First-principles data

compound	space group	method	majority-minus-minority spin polarisation of the current [%]	minimum plasma frequency over all directions [eV]	maximum plasma frequency over all directions [eV]	product of bulk resistivity and electron mean free path [10⁻¹⁶ Ω m²]	ρλ figure of merit along the optimum axis [10⁻¹⁶ Ω m²]	resistivity–mean free path product along the least favorable axis [10⁻¹⁶ Ω m²]
Sc3TlB	Pm-3m, no. 221	r²SCAN	0.00	2.89	2.89	19.0	19.0	19.0
SrCu2Ga	Fm-3m, no. 225	r²SCAN	0.00	5.84	5.84	10.5	10.5	10.5